Simulation summary

With HSE, we obtain for the AgYCaS$_{3}$ (100) surface [P2$_{1}$/m] (slab thickness = 14.6 Å) an IP of 6.03 eV.